compound & space group & method & magnetic moment [Bohr magnetons per atom] \\
\hline
tetragonal VNb7 & I4/mmm & r2SCAN meta-GGA & 0.00 \\